DFT results

Formula, Space group, Case, Functional, Remark, Result
Li6CS, No. 187, -1.5% biaxial strain parallel to (0001), r2SCAN, -, density of states within about 0.2 eV of the Fermi energy 0.096 states/eV per atom
W4MoC5 (tungsten molybdenum carbide), No. 8, -, r2SCAN, -, density of states within about 0.2 eV of the Fermi energy 0.148 states/eV per atom
Pt2CuAl2 intermetallic, No. 156, -, PBE, -, density of states within about 0.2 eV of the Fermi energy 0.455 states/eV per atom
Rh4PbAs, R-3m, -, r2SCAN+rVV10, -, density of states within about 0.2 eV of the Fermi energy 0.558 states/eV per atom
D019 Zr3Al, -, -, PBEsol, -, density of states within about 0.2 eV of the Fermi energy 0.849 states/eV per atom
Hf3ZrC2N2, C2/m, +2.4% biaxial strain in the (001) plane, PBE, -, density of states within about 0.2 eV of the Fermi energy 0.244 states/eV per atom; E_strained − E_unstrained 22.64 meV/atom; average in-plane stress (σxx + σyy)/2 (tensile > 0) 11.88 GPa
SnSTe, No. 160, -, LDA, -, density of states within about 0.2 eV of the Fermi energy 0.635 states/eV per atom; mean magnitude of the group velocity on the Fermi surface 6.374 10⁵ m/s
AuCuSbBi, No. 156, -, PBEsol, -, "density of states within about 0.2 eV of the Fermi energy 0.389 states/eV per atom; Drude plasma energy ħω_p averaged over directions 7.454 eV; ħω_p,ab 7.654 eV; unscreened plasma frequency along c 7.038 eV; ⟨ρλ⟩ (orientational average) 9.776 10⁻¹⁶ Ω m²; ρλ figure of merit for basal-plane transport 9.245 10⁻¹⁶ Ω m²"
Ag6InSn, Pmm2, +0.5% biaxial strain in the (100) plane, r2SCAN, -, density of states within about 0.2 eV of the Fermi energy 0.289 states/eV per atom
LaNbS4 (lanthanum niobium sulfide), No. 8, under 2 GPa pressure, PBE+D3(BJ), -, density of states within about 0.2 eV of the Fermi energy 0.542 states/eV per atom
WMoS6 (tungsten molybdenum sulfide), No. 123, under 4 GPa pressure, LDA, doubtful, density of states within about 0.2 eV of the Fermi energy 0.613 states/eV per atom
LaPt2GeSi, No. 25, -, LDA, -, density of states within about 0.2 eV of the Fermi energy 0.534 states/eV per atom
PbGa4 intermetallic, No. 125, -, WC, -, density of states within about 0.2 eV of the Fermi energy 0.450 states/eV per atom
Ti2GaP3 (titanium gallium phosphide), No. 187, -, PBEsol, doubtful, density of states within about 0.2 eV of the Fermi energy 0.315 states/eV per atom
cupric selenide (CuSe), No. 225, -, PBE+D3(BJ), -, density of states within about 0.2 eV of the Fermi energy 0.505 states/eV per atom; mean magnitude of the group velocity on the Fermi surface 8.414 10⁵ m/s; total-energy difference E − E_P63/mmc -9.60 meV/atom
BaNi2As2 (barium nickel arsenide), No. 139, under 20 GPa pressure, PBE, -, density of states within about 0.2 eV of the Fermi energy 0.546 states/eV per atom